Relaxed structures from a DFT study of F on O's site next to F on O's site in Al2O3 (C2/m)

They can include metastable forms and reference structures, such as a clean host or a free molecule. Learned potentials proposed many of the starting structures, and made any amorphous part.

A periodic cell (Al76F2O112, charge +2), relaxed in HSE06:
190
Lattice="1.3653 11.6324 -5.4461 -10.4372 5.8162 -5.4461 3.1706 7.2702 10.8922" pbc="T T T"
Al -8.412 14.551 -9.28
Al -8.412 17.454 -9.281
O -8.022 11.636 -7.559
O -8.019 14.542 -7.57
O -8.01 17.452 -7.574
Al -5.214 15.998 -7.066
Al -5.197 13.094 -7.038
O -4.266 11.633 -6.774
O -4.261 14.556 -6.747
Al -2.423 14.509 -6.486
Al -8.321 10.176 -6.432
Al -8.327 13.091 -6.432
Al -8.328 16 -6.443
O -6.494 10.182 -5.809
O -0.593 11.632 -5.814
O -6.496 13.093 -5.802
O -6.492 15.992 -5.803
O -6.493 18.9 -5.807
O -8.486 8.732 -5.078
O -2.58 10.179 -5.09
O -8.485 11.634 -5.072
O -2.577 13.097 -5.086
O -8.495 14.535 -5.074
O -2.539 16.015 -5.066
Al -0.75 10.171 -4.461
Al -0.752 13.051 -4.457
Al -6.674 14.533 -4.45
Al -6.673 17.454 -4.454
Al -6.649 5.823 -4.449
Al -6.646 8.724 -4.446
Al -6.647 11.63 -4.447
Al -6.65 20.356 -4.45
O -4.805 8.718 -4.121
O 1.087 10.186 -4.123
O -4.803 11.633 -4.122
O 1.081 13.094 -4.123
O -4.811 14.527 -4.108
O -4.812 17.458 -4.109
Al -3.927 15.99 -3.993
Al -3.869 7.266 -3.835
Al -3.872 10.174 -3.849
Al -3.861 13.074 -3.828
O -6.968 4.368 -3.317
O -6.961 7.271 -3.312
O -1.072 8.724 -3.328
O -6.958 10.179 -3.313
O -1.079 11.629 -3.316
O -6.962 13.087 -3.312
O -1.074 14.559 -3.338
O -6.958 15.994 -3.32
O -6.963 18.9 -3.317
O -6.964 21.807 -3.319
F -3.44 16.012 -2.254
O -3.464 4.363 -2.12
O -3.469 7.263 -2.115
O -3.471 10.178 -2.14
O -3.475 13.099 -2.112
O -3.463 18.884 -2.109
Al -0.658 5.814 -1.607
Al -6.568 7.268 -1.607
Al -0.645 8.733 -1.64
Al -6.557 10.179 -1.609
Al -0.666 11.631 -1.612
Al -6.55 13.088 -1.614
Al -0.661 14.528 -1.628
Al -6.574 15.994 -1.615
Al -6.566 18.903 -1.614
Al -6.562 21.805 -1.612
Al -0.61 17.453 -1.454
O 0.265 4.358 -1.307
O -5.63 5.81 -1.296
O 0.26 7.272 -1.303
O -5.624 8.719 -1.312
O 0.272 10.184 -1.322
O -5.617 11.634 -1.318
O 0.267 13.086 -1.328
O -5.593 14.556 -1.347
O 0.276 15.985 -1.337
O -5.602 17.438 -1.345
O -5.618 20.349 -1.323
Al -3.795 5.818 -1.002
Al -3.798 8.738 -1.019
Al -3.784 11.606 -1
Al 2.113 13.087 -0.997
Al -3.785 20.392 -0.99
Al -3.823 14.429 -0.876
Al -3.839 17.563 -0.869
O -1.948 2.888 -0.404
O -1.953 8.739 -0.398
O -7.851 10.179 -0.366
O -1.962 11.64 -0.362
O -7.844 13.092 -0.373
O -1.987 14.569 -0.407
O -1.998 17.427 -0.381
O -1.941 5.812 -0.299
O -3.961 15.998 0.298
O -3.915 7.241 0.406
O -3.939 10.171 0.361
O 1.948 11.632 0.365
O -3.949 13.072 0.397
O 1.957 14.542 0.36
O -3.954 18.922 0.404
O -3.944 21.811 0.368
Al -2.063 4.247 0.869
Al -2.079 7.381 0.876
Al -2.117 10.204 1
Al -8.011 11.627 0.997
Al -2.104 13.073 1.018
Al -2.107 15.992 1.001
Al -2.114 18.934 1.04
O -0.3 4.372 1.344
O -0.309 7.254 1.346
O -6.169 8.725 1.328
O -0.285 10.176 1.317
O -6.174 11.627 1.322
O -0.277 13.091 1.311
O -6.162 14.539 1.302
O -0.271 16 1.296
O -6.168 17.453 1.306
O -0.275 18.887 1.3
O -6.183 20.369 1.326
Al 0.664 2.908 1.614
Al 0.672 5.816 1.614
Al -5.241 7.282 1.628
Al 0.648 8.723 1.613
Al -5.236 10.18 1.611
Al 0.655 11.632 1.609
Al -5.257 13.078 1.639
Al 0.666 14.542 1.606
Al -5.244 15.997 1.607
Al 0.678 17.444 1.619
Al -5.268 18.918 1.641
O -2.426 8.712 2.111
O -2.43 11.632 2.139
O -2.433 14.547 2.115
O -2.437 17.448 2.12
O -2.421 20.374 2.146
F -2.461 5.798 2.253
O 1.061 2.91 3.316
O 1.056 5.817 3.319
O 1.06 8.724 3.311
O -4.823 10.182 3.315
O 1.056 11.631 3.312
O -4.831 13.087 3.328
O 1.059 14.539 3.311
O -4.843 15.997 3.311
O 1.067 17.443 3.317
O 1.055 20.339 3.3
Al -2.04 8.737 3.827
Al -2.029 11.637 3.849
Al -2.033 14.545 3.834
Al -2.033 17.449 3.836
O -1.09 7.284 4.108
O -1.098 10.177 4.122
O -6.989 11.625 4.123
O -1.097 13.092 4.12
O -6.985 14.528 4.119
O -1.094 15.997 4.113
Al 0.772 7.278 4.449
Al 0.745 10.18 4.446
Al 0.745 13.086 4.446
Al 0.748 15.988 4.449
Al 0.745 18.888 4.446
Al 0.771 4.356 4.454
Al -5.152 11.639 4.461
Al -5.149 14.54 4.459
O -3.324 8.714 5.086
O 2.583 10.176 5.071
O -3.322 11.632 5.09
O 2.584 13.078 5.078
O -3.323 14.547 5.082
O 2.579 15.989 5.075
O 0.59 5.818 5.803
O 0.594 8.718 5.802
O 0.592 11.629 5.809
O -5.311 13.091 5.816
O 0.592 14.534 5.809
Al 2.425 8.72 6.432
Al -3.476 10.193 6.446
Al 2.418 11.634 6.431
Al 2.417 14.541 6.433
O -1.636 10.178 6.774
O -1.637 13.084 6.779
Al -0.705 8.717 7.038
Al -0.697 11.632 7.056
O 2.117 7.269 7.57
O 2.119 10.175 7.559
O 2.111 13.084 7.581
Al 2.51 7.26 9.28
Al 2.537 10.163 9.251

A periodic cell (Al76F2O112), relaxed in HSE06:
190
Lattice="1.3653 11.6324 -5.4461 -10.4372 5.8162 -5.4461 3.1706 7.2702 10.8922" pbc="T T T"
Al -8.426 14.548 -9.272
Al -8.418 17.449 -9.28
O -8.006 11.638 -7.551
O -8.015 14.54 -7.573
O -8.019 17.451 -7.576
Al -5.195 13.089 -7.053
Al -5.202 15.993 -7.058
O -4.268 11.628 -6.778
O -4.259 14.542 -6.781
Al -2.411 14.54 -6.468
Al -8.316 10.181 -6.428
Al -8.322 13.095 -6.423
Al -8.326 15.995 -6.443
O -6.485 10.179 -5.82
O -0.598 11.633 -5.812
O -6.483 13.093 -5.806
O -6.503 15.986 -5.822
O -6.509 18.903 -5.822
O -2.552 15.936 -5.184
O -8.468 8.718 -5.084
O -2.589 10.181 -5.085
O -8.474 11.632 -5.071
O -2.582 13.082 -5.081
O -8.472 14.544 -5.083
Al -6.638 8.721 -4.453
Al -0.761 10.181 -4.451
Al -6.641 11.634 -4.453
Al -0.757 13.085 -4.458
Al -6.634 14.55 -4.453
Al -6.688 17.45 -4.45
Al -6.649 5.82 -4.449
Al -6.626 20.338 -4.449
O -4.908 17.444 -4.163
O -4.804 8.724 -4.132
O 1.08 10.183 -4.122
O -4.803 11.642 -4.123
O 1.085 13.089 -4.12
O -4.78 14.58 -4.119
Al -3.838 16.068 -3.942
Al -3.871 7.269 -3.843
Al -3.877 10.181 -3.835
Al -3.872 13.102 -3.825
O -6.965 4.368 -3.317
O -6.957 7.27 -3.314
O -1.069 8.727 -3.316
O -6.954 10.176 -3.323
O -1.073 11.638 -3.315
O -6.948 13.09 -3.322
O -1.092 14.559 -3.319
O -6.99 15.983 -3.31
F -2.744 17.321 -3.277
O -6.99 18.903 -3.306
O -6.958 21.8 -3.32
O -3.438 4.361 -2.166
O -3.453 7.26 -2.143
O -3.475 10.154 -2.128
O -3.509 13.053 -2.103
F -3.644 15.726 -2.107
O -3.62 19.02 -2.022
Al -0.652 5.818 -1.618
Al -6.562 7.261 -1.6
Al -0.661 8.728 -1.611
Al -6.569 10.16 -1.612
Al -0.668 11.637 -1.609
Al -6.587 13.06 -1.611
Al -0.662 14.556 -1.611
Al -6.572 15.979 -1.611
Al -6.545 18.909 -1.614
Al -6.591 21.831 -1.61
O 0.284 4.365 -1.33
O -5.616 5.807 -1.33
O 0.275 7.272 -1.325
O -5.625 8.714 -1.327
O 0.27 10.184 -1.323
O -5.639 11.615 -1.315
O 0.264 13.095 -1.325
O -5.66 14.511 -1.291
O 0.273 16.005 -1.325
O -5.603 17.427 -1.334
O -5.673 20.391 -1.273
Al -3.77 5.808 -1.022
Al -3.786 8.697 -0.982
Al -3.797 11.58 -0.992
Al 2.111 13.094 -0.997
Al -3.83 20.443 -0.961
Al -3.856 14.408 -0.88
Al -3.821 17.595 -0.863
O -1.99 17.429 -0.478
O -1.932 2.892 -0.372
O -1.938 5.807 -0.351
O -1.942 8.727 -0.358
O -7.856 10.167 -0.364
O -1.962 11.63 -0.36
O -7.866 13.076 -0.359
O -1.991 14.533 -0.39
O -3.921 7.287 0.338
O -3.961 15.999 0.337
O -3.946 10.171 0.371
O 1.944 11.631 0.364
O -3.961 13.056 0.405
O 1.957 14.537 0.363
O -3.954 18.924 0.445
O -3.956 21.829 0.381
Al -2.102 15.997 0.944
Al -2.064 4.347 0.963
Al -2.073 7.273 1.004
Al -2.113 10.171 0.999
Al -8.019 11.62 0.995
Al -2.106 13.072 1.01
Al -2.1 18.928 0.994
O -0.239 4.343 1.296
O -0.235 7.289 1.304
O -6.149 8.662 1.332
O -0.271 10.177 1.327
O -6.181 11.605 1.326
O -0.274 13.09 1.317
O -6.169 14.533 1.328
O -0.276 15.987 1.3
O -6.169 17.449 1.318
O -0.276 18.908 1.313
O -6.188 20.364 1.34
Al 0.683 2.894 1.611
Al 0.661 5.816 1.615
Al 0.688 8.738 1.619
Al -5.25 10.137 1.615
Al 0.656 11.634 1.612
Al -5.269 13.061 1.638
Al 0.669 14.542 1.605
Al -5.24 15.992 1.614
Al 0.649 17.446 1.592
Al -5.181 7.175 1.67
Al -5.268 18.913 1.655
O -2.434 8.724 2.141
O -2.42 11.626 2.136
O -2.429 14.546 2.109
O -2.406 17.446 2.091
O -2.421 20.368 2.136
O 1.064 2.909 3.316
O 1.066 5.814 3.319
O 1.071 8.723 3.327
O -4.856 10.214 3.325
O 1.055 11.63 3.315
O -4.84 13.095 3.328
O 1.056 14.544 3.314
O -4.831 16.001 3.316
O 1.051 17.448 3.304
O 1.064 20.351 3.312
Al -2.002 5.827 3.594
Al -2.028 11.626 3.843
Al -2.031 14.538 3.82
Al -2.031 17.446 3.811
Al -2.034 8.71 3.852
O -1.088 7.267 4.141
O -1.096 10.17 4.131
O -7.005 11.643 4.132
O -1.094 13.085 4.116
O -6.984 14.541 4.125
O -1.099 15.993 4.112
Al 0.752 13.086 4.443
Al 0.739 15.997 4.445
Al 0.741 18.9 4.45
Al 0.741 4.36 4.457
Al 0.739 7.265 4.458
Al 0.746 10.176 4.452
Al -5.161 11.656 4.46
Al -5.146 14.548 4.456
O -3.334 8.74 5.096
O 2.582 10.18 5.083
O -3.325 11.637 5.085
O 2.588 13.078 5.074
O -3.318 14.539 5.076
O 2.56 16.008 5.083
O 0.595 5.811 5.817
O 0.596 8.727 5.818
O 0.595 11.633 5.802
O -5.314 13.093 5.818
O 0.592 14.535 5.805
Al 2.422 8.719 6.44
Al -3.475 10.188 6.449
Al 2.422 11.632 6.433
Al 2.416 14.544 6.436
O -1.637 10.181 6.766
O -1.638 13.088 6.759
Al -0.7 11.636 7.037
Al -0.702 8.727 7.053
O 2.118 7.268 7.577
O 2.122 10.177 7.57
O 2.119 13.085 7.569
Al 2.503 7.28 9.285
Al 2.524 10.179 9.274

A periodic cell (Al76F2O112, charge -1, net moment 1 μB), relaxed in HSE06:
190
Lattice="1.3653 11.6324 -5.4461 -10.4372 5.8162 -5.4461 3.1706 7.2702 10.8922" pbc="T T T"
Al -8.419 14.536 -9.281
Al -8.409 17.441 -9.281
O -8.013 11.642 -7.56
O -8.023 14.554 -7.578
O -8.034 17.478 -7.574
Al -5.193 13.082 -7.061
Al -5.191 15.995 -7.049
O -4.264 11.627 -6.763
O -4.26 14.536 -6.791
Al -2.424 14.539 -6.468
Al -8.315 10.188 -6.428
Al -8.316 13.103 -6.433
Al -8.321 16.017 -6.443
O -6.487 10.181 -5.805
O -0.589 11.626 -5.818
O -6.483 13.095 -5.817
O -6.503 16 -5.831
O -6.516 18.916 -5.822
O -2.538 15.926 -5.17
O -8.466 8.718 -5.075
O -2.585 10.182 -5.077
O -8.473 11.637 -5.082
O -2.577 13.069 -5.096
O -8.461 14.557 -5.093
Al -0.755 10.178 -4.453
Al -6.641 11.645 -4.452
Al -0.743 13.055 -4.472
Al -6.609 14.567 -4.454
Al -6.649 5.813 -4.444
Al -6.645 8.726 -4.443
Al -6.667 17.46 -4.447
Al -6.622 20.339 -4.445
O -4.891 17.449 -4.17
O -4.807 8.735 -4.126
O 1.088 10.175 -4.128
O -4.803 11.657 -4.127
O 1.102 13.074 -4.143
O -4.769 14.596 -4.135
Al -3.875 7.277 -3.848
Al -3.88 10.197 -3.835
Al -3.868 13.125 -3.833
Al -3.797 16.084 -3.793
O -1.053 14.519 -3.405
F -2.661 17.44 -3.413
O -6.959 4.363 -3.313
O -6.962 7.27 -3.311
O -1.059 8.729 -3.327
O -6.957 10.185 -3.321
O -1.057 11.63 -3.318
O -6.946 13.101 -3.331
O -6.989 15.991 -3.312
O -6.988 18.91 -3.303
O -6.948 21.803 -3.315
O -3.451 4.369 -2.163
O -3.447 7.269 -2.157
O -3.483 10.178 -2.13
O -3.492 13.069 -2.119
O -3.656 15.905 -2.029
O -3.62 18.984 -2.034
Al -0.647 5.83 -1.634
Al -6.573 7.268 -1.596
Al -0.628 8.767 -1.635
Al -6.574 10.172 -1.612
Al -0.661 11.709 -1.607
Al -6.592 13.066 -1.615
Al -0.756 14.713 -1.649
Al -6.547 15.984 -1.613
Al -6.548 18.913 -1.608
Al -6.579 21.829 -1.607
Al -0.471 17.143 -1.395
O 0.279 4.374 -1.333
O -5.616 5.819 -1.337
O 0.276 7.29 -1.343
O -5.634 8.723 -1.341
O 0.276 10.234 -1.33
O -5.642 11.621 -1.32
O 0.227 13.202 -1.342
O -5.682 14.501 -1.272
O -5.656 17.451 -1.278
O -5.67 20.39 -1.271
Al -3.782 5.817 -1.018
Al -3.796 8.723 -1.011
Al -3.797 11.623 -0.988
Al 2.075 13.127 -0.994
Al -3.792 17.444 -0.982
Al -3.824 20.382 -0.951
Al -3.839 14.5 -0.943
O -1.922 2.879 -0.428
O -1.931 5.817 -0.355
O -1.919 8.758 -0.396
O -7.856 10.177 -0.359
O -1.957 11.632 -0.362
O -7.864 13.081 -0.354
O -2.007 14.491 -0.313
O -1.965 17.464 -0.321
O -3.899 7.337 0.285
O -3.937 10.174 0.371
O 1.942 11.646 0.362
O -3.971 13.055 0.386
O 1.962 14.538 0.377
O -3.964 15.991 0.429
O -3.956 18.91 0.423
O -3.949 21.817 0.379
Al -2.055 4.262 0.87
Al -2.035 7.354 0.876
Al -2.107 10.189 0.992
Al -8.005 11.631 1.01
Al -2.118 13.088 0.996
Al -2.149 15.985 1.003
Al -2.126 18.888 0.996
O -0.234 4.334 1.277
O -0.212 7.307 1.254
O -6.141 8.666 1.321
O -0.265 10.176 1.322
O -6.172 11.605 1.333
O -0.276 13.082 1.327
O -6.182 14.533 1.348
O -0.274 16.001 1.277
O -6.194 17.449 1.348
O -0.278 18.903 1.334
O -6.188 20.355 1.338
Al 0.678 2.886 1.612
Al 0.663 5.82 1.605
Al -5.16 7.177 1.649
Al 0.706 8.744 1.611
Al -5.241 10.136 1.617
Al 0.658 11.635 1.611
Al -5.257 13.069 1.625
Al 0.654 14.54 1.592
Al -5.258 15.994 1.635
Al 0.663 17.453 1.614
Al -5.252 18.899 1.631
F -1.892 5.844 2.112
O -2.405 8.678 2.112
O -2.419 11.62 2.134
O -2.422 20.357 2.132
O -2.424 14.529 2.155
O -2.423 17.438 2.155
O 1.061 2.929 3.314
O 1.115 5.837 3.298
O 1.056 8.71 3.324
O -4.85 10.187 3.328
O 1.046 11.619 3.317
O -4.837 13.086 3.326
O 1.038 14.543 3.307
O -4.846 16.001 3.336
O 1.051 17.442 3.321
O 1.058 20.348 3.306
Al -2.036 8.632 3.839
Al -2.024 11.592 3.84
Al -2.019 14.52 3.849
Al -2.023 17.439 3.847
O -1.098 7.179 4.142
O -1.108 10.12 4.116
O -6.994 11.641 4.135
O -1.095 13.057 4.132
O -6.974 14.542 4.125
O -1.093 15.982 4.136
Al 0.74 10.163 4.449
Al 0.748 13.08 4.438
Al 0.753 4.384 4.462
Al 0.737 7.257 4.461
Al -5.149 11.634 4.452
Al -5.14 14.541 4.46
Al 0.742 15.991 4.452
Al 0.74 18.904 4.453
O -3.326 8.724 5.09
O 2.574 10.174 5.073
O -3.32 11.626 5.084
O 2.57 13.091 5.073
O -3.316 14.536 5.088
O 2.563 16.005 5.079
O 0.586 8.723 5.812
O 0.587 11.628 5.799
O -5.305 13.082 5.819
O 0.588 14.541 5.803
O 0.628 5.857 5.864
Al 2.424 8.718 6.428
Al -3.474 10.17 6.441
Al 2.419 11.629 6.42
Al 2.417 14.539 6.43
O -1.636 10.183 6.762
O -1.64 13.093 6.76
Al -0.71 8.724 7.049
Al -0.703 11.639 7.038
O 2.127 7.278 7.587
O 2.111 10.176 7.557
O 2.101 13.086 7.563
Al 2.546 10.177 9.244
Al 2.519 7.28 9.287

A periodic cell (Al76F2O112, charge +2), relaxed in DD-r2SCAN (33.2% exact exchange):
190
Lattice="1.3586 11.5454 -5.41 -10.3475 5.7727 -5.41 3.1359 7.2159 10.82" pbc="T T T"
Al -8.333 14.442 -9.218
Al -8.333 17.324 -9.219
O -7.945 11.548 -7.51
O -7.943 14.433 -7.52
O -7.934 17.321 -7.524
Al -5.152 12.996 -6.991
Al -5.17 15.879 -7.018
O -4.225 11.546 -6.731
O -4.22 14.447 -6.703
Al -8.247 10.1 -6.389
Al -8.253 12.992 -6.389
Al -2.397 14.401 -6.44
Al -8.254 15.879 -6.399
O -6.435 10.105 -5.768
O -0.583 11.545 -5.772
O -6.437 12.994 -5.761
O -6.433 15.872 -5.762
O -6.435 18.759 -5.765
O -2.557 10.102 -5.057
O -2.554 12.999 -5.054
O -8.414 8.667 -5.046
O -8.413 11.547 -5.041
O -8.423 14.426 -5.042
O -2.516 15.897 -5.03
Al -6.593 5.779 -4.419
Al -6.59 8.659 -4.417
Al -0.742 10.095 -4.431
Al -6.59 11.543 -4.418
Al -0.744 12.955 -4.427
Al -6.617 14.424 -4.42
Al -6.617 17.324 -4.424
Al -6.594 20.204 -4.42
O -4.764 8.653 -4.091
O 1.08 10.109 -4.093
O -4.762 11.546 -4.092
O 1.074 12.997 -4.093
O -4.77 14.418 -4.077
O -4.771 17.327 -4.078
Al -3.889 15.871 -3.96
Al -3.831 7.211 -3.808
Al -3.835 10.097 -3.822
Al -3.825 12.976 -3.802
O -6.914 4.335 -3.294
O -6.906 7.217 -3.289
O -1.065 8.659 -3.305
O -6.903 10.103 -3.29
O -1.073 11.543 -3.292
O -6.908 12.988 -3.289
O -1.069 14.452 -3.312
O -6.904 15.874 -3.296
O -6.909 18.759 -3.293
O -6.91 21.644 -3.295
F -3.411 15.895 -2.231
O -3.43 4.33 -2.104
O -3.434 7.209 -2.101
O -3.437 10.102 -2.125
O -3.442 13.002 -2.098
O -3.427 18.74 -2.097
Al -0.656 5.77 -1.596
Al -6.516 7.214 -1.596
Al -0.642 8.667 -1.627
Al -6.505 10.103 -1.598
Al -0.663 11.543 -1.6
Al -6.5 12.99 -1.602
Al -0.657 14.419 -1.615
Al -6.524 15.875 -1.603
Al -6.515 18.761 -1.602
Al -6.511 21.642 -1.6
Al -0.607 17.322 -1.449
O 0.264 4.325 -1.299
O -5.583 5.767 -1.288
O 0.259 7.217 -1.296
O -5.577 8.654 -1.304
O 0.271 10.107 -1.315
O -5.569 11.548 -1.31
O 0.267 12.987 -1.32
O -5.547 14.448 -1.339
O 0.275 15.866 -1.331
O -5.555 17.308 -1.338
O -5.57 20.196 -1.316
Al -3.762 5.775 -0.993
Al -3.765 8.672 -1.011
Al -3.752 11.521 -0.992
Al 2.098 12.989 -0.989
Al -3.752 20.238 -0.982
Al -3.79 14.324 -0.872
Al -3.805 17.428 -0.867
O -1.932 2.868 -0.396
O -1.936 8.673 -0.391
O -7.785 10.103 -0.36
O -1.945 11.553 -0.357
O -7.779 12.994 -0.367
O -1.97 14.461 -0.401
O -1.98 17.296 -0.379
O -1.924 5.769 -0.295
O -3.93 15.878 0.296
O -3.885 7.187 0.402
O -3.909 10.094 0.358
O 1.931 11.545 0.361
O -3.918 12.975 0.392
O 1.938 14.434 0.357
O -3.923 18.78 0.397
O -3.913 21.647 0.364
Al -2.05 4.219 0.868
Al -2.064 7.323 0.873
Al -2.103 10.127 0.993
Al -7.948 11.541 0.991
Al -2.09 12.975 1.012
Al -2.093 15.873 0.995
Al -2.099 18.792 1.031
O -0.299 4.339 1.339
O -0.308 7.2 1.341
O -6.122 8.66 1.322
O -0.285 10.1 1.311
O -6.126 11.54 1.316
O -0.278 12.994 1.305
O -6.114 14.431 1.297
O -0.272 15.881 1.29
O -6.119 17.322 1.3
O -0.276 18.746 1.294
O -6.135 20.217 1.32
Al 0.661 2.886 1.604
Al 0.669 5.772 1.605
Al -5.198 7.229 1.617
Al 0.645 8.657 1.604
Al -5.192 10.104 1.601
Al 0.651 11.545 1.599
Al -5.212 12.981 1.629
Al 0.662 14.433 1.597
Al -5.199 15.877 1.597
Al 0.673 17.314 1.609
Al -5.223 18.776 1.629
O -2.413 8.645 2.099
O -2.417 11.545 2.126
O -2.42 14.438 2.102
O -2.425 17.317 2.106
O -2.408 20.221 2.132
F -2.444 5.753 2.232
O 1.054 2.888 3.295
O 1.05 5.773 3.298
O 1.053 8.659 3.29
O -4.782 10.104 3.294
O 1.049 11.545 3.291
O -4.79 12.989 3.306
O 1.051 14.43 3.29
O -4.802 15.877 3.289
O 1.059 17.313 3.295
O 1.048 20.187 3.279
Al -2.03 8.672 3.803
Al -2.02 11.55 3.824
Al -2.023 14.436 3.809
Al -2.024 17.319 3.81
O -1.085 7.229 4.078
O -1.092 10.102 4.094
O -6.935 11.538 4.095
O -1.091 12.994 4.092
O -6.931 14.419 4.092
O -1.089 15.878 4.084
Al 0.762 4.324 4.425
Al 0.762 7.224 4.422
Al 0.736 10.105 4.419
Al -5.113 11.552 4.432
Al 0.735 12.989 4.418
Al -5.11 14.431 4.43
Al 0.738 15.868 4.421
Al 0.736 18.747 4.417
O 2.558 10.1 5.042
O 2.56 12.981 5.047
O 2.555 15.87 5.045
O -3.3 8.648 5.055
O -3.298 11.545 5.058
O -3.299 14.438 5.052
O 0.578 5.775 5.763
O 0.582 8.653 5.763
O 0.58 11.542 5.77
O -5.274 12.993 5.776
O 0.58 14.426 5.77
Al 2.398 8.655 6.391
Al -3.455 10.117 6.404
Al 2.392 11.547 6.39
Al 2.391 14.432 6.391
O -1.63 10.101 6.732
O -1.63 12.986 6.737
Al -0.702 8.651 6.992
Al -0.695 11.545 7.011
O 2.088 7.215 7.521
O 2.09 10.099 7.512
O 2.083 12.986 7.532
Al 2.478 7.206 9.219
Al 2.504 10.087 9.193

A periodic cell (Al76F2O112), relaxed in DD-r2SCAN (33.2% exact exchange):
190
Lattice="1.3586 11.5454 -5.41 -10.3475 5.7727 -5.41 3.1359 7.2159 10.82" pbc="T T T"
Al -8.346 14.438 -9.21
Al -8.339 17.318 -9.218
O -7.928 11.549 -7.503
O -7.938 14.43 -7.523
O -7.942 17.319 -7.526
Al -5.148 12.991 -7.006
Al -5.155 15.873 -7.01
O -4.226 11.541 -6.735
O -4.217 14.433 -6.736
Al -8.241 10.104 -6.385
Al -8.247 12.995 -6.381
Al -2.384 14.431 -6.422
Al -8.251 15.874 -6.4
O -6.424 10.102 -5.779
O -0.586 11.546 -5.771
O -6.423 12.994 -5.766
O -6.443 15.866 -5.781
O -6.449 18.761 -5.781
O -8.394 8.652 -5.052
O -2.564 10.105 -5.053
O -8.399 14.434 -5.052
O -2.527 15.819 -5.146
O -8.4 11.544 -5.041
O -2.557 12.984 -5.048
Al -6.591 5.776 -4.419
Al -6.58 8.655 -4.424
Al -0.752 10.104 -4.421
Al -6.583 11.545 -4.425
Al -0.748 12.988 -4.428
Al -6.577 14.44 -4.424
Al -6.632 17.318 -4.422
Al -6.57 20.185 -4.42
O -4.761 8.657 -4.101
O 1.074 10.106 -4.092
O -4.761 11.553 -4.094
O 1.079 12.99 -4.09
O -4.739 14.469 -4.089
O -4.867 17.311 -4.134
Al -3.803 15.946 -3.91
Al -3.832 7.214 -3.816
Al -3.838 10.104 -3.809
Al -3.834 13.003 -3.799
O -6.909 4.335 -3.293
O -6.901 7.215 -3.291
O -1.061 8.661 -3.293
O -6.898 10.099 -3.3
O -1.065 11.551 -3.292
O -6.893 12.991 -3.3
O -1.084 14.452 -3.295
O -6.936 15.862 -3.288
F -2.729 17.19 -3.251
O -6.935 18.761 -3.284
O -6.902 21.636 -3.297
O -3.403 4.328 -2.149
O -3.417 7.205 -2.127
O -3.439 10.078 -2.113
O -3.473 12.955 -2.09
F -3.613 15.609 -2.091
O -3.584 18.88 -2.01
Al -0.648 5.773 -1.607
Al -6.509 7.205 -1.588
Al -0.657 8.661 -1.6
Al -6.515 10.082 -1.601
Al -0.664 11.549 -1.598
Al -6.534 12.961 -1.601
Al -0.656 14.445 -1.598
Al -6.521 15.859 -1.6
Al -6.494 18.767 -1.604
Al -6.538 21.667 -1.599
O 0.284 4.331 -1.323
O -5.567 5.763 -1.322
O 0.276 7.216 -1.319
O -5.576 8.647 -1.319
O 0.271 10.106 -1.316
O -5.59 11.527 -1.308
O 0.265 12.996 -1.318
O -5.612 14.402 -1.285
O 0.274 15.882 -1.317
O -5.555 17.296 -1.328
O -5.625 20.237 -1.265
Al -3.736 5.764 -1.011
Al -3.751 8.631 -0.974
Al -3.764 11.493 -0.984
Al 2.096 12.994 -0.99
Al -3.797 20.289 -0.953
Al -3.823 14.301 -0.875
Al -3.787 17.46 -0.864
O -1.97 17.296 -0.48
O -1.914 2.87 -0.366
O -1.924 8.66 -0.353
O -7.789 10.09 -0.36
O -1.944 11.542 -0.355
O -7.799 12.977 -0.354
O -1.973 14.424 -0.386
O -1.919 5.762 -0.345
O -3.889 7.228 0.337
O -3.928 15.879 0.332
O -3.914 10.093 0.368
O 1.926 11.543 0.359
O -3.929 12.957 0.4
O 1.94 14.428 0.359
O -3.921 18.78 0.438
O -3.925 21.666 0.377
Al -2.086 15.876 0.937
Al -2.047 4.317 0.959
Al -2.054 7.214 1
Al -2.096 10.093 0.994
Al -7.955 11.532 0.989
Al -2.091 12.973 1.003
Al -2.085 18.787 0.986
O -0.236 4.309 1.288
O -0.231 7.235 1.294
O -6.101 8.596 1.325
O -0.27 10.1 1.321
O -6.131 11.516 1.319
O -0.273 12.992 1.31
O -6.119 14.423 1.321
O -0.276 15.867 1.293
O -6.119 17.318 1.311
O -0.275 18.766 1.306
O -6.138 20.211 1.333
Al 0.682 2.871 1.601
Al 0.659 5.771 1.604
Al 0.686 8.673 1.608
Al -5.205 10.059 1.605
Al 0.652 11.547 1.602
Al -5.223 12.961 1.627
Al 0.666 14.433 1.595
Al -5.194 15.871 1.603
Al 0.646 17.315 1.581
Al -5.221 18.77 1.643
Al -5.138 7.119 1.659
O -2.417 8.656 2.128
O -2.405 11.538 2.123
O -2.415 14.436 2.095
O -2.391 17.315 2.075
O -2.407 20.215 2.123
O 1.058 2.886 3.294
O 1.058 5.77 3.296
O 1.065 8.657 3.305
O -4.814 10.137 3.304
O 1.049 11.542 3.294
O -4.798 12.996 3.306
O 1.05 14.435 3.292
O -4.788 15.881 3.293
O 1.045 17.316 3.282
O 1.058 20.198 3.29
Al -1.987 5.783 3.574
Al -2.022 8.646 3.828
Al -2.017 11.538 3.819
Al -2.02 14.429 3.795
Al -2.02 17.315 3.785
O -1.081 7.213 4.114
O -1.089 10.094 4.104
O -6.949 11.556 4.104
O -1.087 12.987 4.087
O -6.929 14.432 4.096
O -1.092 15.873 4.082
Al 0.734 4.326 4.428
Al 0.731 7.21 4.429
Al 0.738 10.099 4.424
Al -5.121 11.567 4.431
Al 0.744 12.988 4.415
Al -5.106 14.439 4.427
Al 0.73 15.877 4.416
Al 0.733 18.758 4.421
O 2.564 12.98 5.043
O -3.292 14.429 5.045
O -3.309 8.674 5.065
O 2.559 10.103 5.052
O -3.3 11.549 5.055
O 2.537 15.887 5.052
O 0.585 5.767 5.777
O 0.586 8.661 5.778
O 0.584 11.545 5.763
O -5.276 12.994 5.778
O 0.581 14.426 5.765
Al 2.397 8.653 6.397
Al -3.453 10.112 6.407
Al 2.397 11.544 6.391
Al 2.391 14.435 6.393
O -1.629 10.105 6.724
O -1.63 12.989 6.717
Al -0.699 8.661 7.007
Al -0.696 11.548 6.993
O 2.091 7.212 7.528
O 2.095 10.099 7.522
O 2.091 12.987 7.52
Al 2.472 7.225 9.225
Al 2.493 10.102 9.213
